Calculated properties

transition state in the aqueous cleavage of the Zr-N bond of Zr(OH)3-NHZr(OH)3 (a cluster model of the oxidised surface of a nitride of Zr) by OH⁻, 3 further explicit waters, etchant at 1 mol/L, hydrolysis; at this point: Zr-N breaks by B3LYP-D4/C-PCM => length of the Zr–N bond to the leaving group 3.343 Å, imaginary frequency (absolute value) 87 cm-1